Compound  System  Method  Remark  Result
N at the (10-12)[1-210] symmetric tilt grain boundary in hcp Ru  interstitial, 2.92 solute atoms per nm²  LAK + Landauer transport  the same calculation in r2SCAN missed its lab check on pure metals' clean boundaries; may not be converged  Δγ_GB (specific resistance change from the clean GB) -0.022 fΩ m²; RA product 0.528 fΩ m²; mean electron reflection probability 47.9 %; Landauer–Büttiker conductance per unit area 0.9078 ×10¹⁵ S/m²
O_i at the bcc Mo Σ33 (-2 -13 5)/(-3 -3 2) asymmetric boundary (33.6°)  site 2 of 90, sorted from most to least stable with an ML potential, 0.72 solute atoms nm⁻²  r2SCAN + Landauer transport  this method missed its lab check on pure metals' clean boundaries  Δγ_GB (specific resistance change from the clean GB) 0.050 fΩ m²; RA product 0.889 fΩ m²; mean reflection coefficient for electrons arriving from the (-2 -13 5) grain 52.2 %; mean reflection coefficient for electrons arriving from the (-3 -3 2) grain 51.6 %; Landauer–Büttiker conductance per unit area 0.5841 ×10¹⁵ S/m²
Mg at the Σ5 [001] symmetric tilt grain boundary with (310) boundary plane in fcc Cu  replacing Cu, 2.47 solute atoms per nm²  PBEsol + Landauer transport  the same calculation in r2SCAN missed its lab check on pure metals' clean boundaries; may not be converged  Δγ_GB (specific resistance change from the clean GB) -0.001 fΩ m²; RA product 0.150 fΩ m²; mean electron reflection probability 14.7 %; Landauer–Büttiker conductance per unit area 0.9786 ×10¹⁵ S/m²
S-decorated Σ9 [1-10] (221) symmetrical tilt GB in CsCl-type NiAl (S on Ni sites)  solute coverage of 4.06 nm⁻²  LAK + Landauer transport  the same calculation in r2SCAN missed its lab check on pure metals' clean boundaries; a lower structure may exist; the solute changed the boundary's structure; may not be converged  Δγ_GB (specific resistance change from the clean GB) 0.46 fΩ m²; RA product 1.64 fΩ m²; mean electron reflection probability 63.4 %; Landauer–Büttiker conductance per unit area 0.3869 ×10¹⁵ S/m²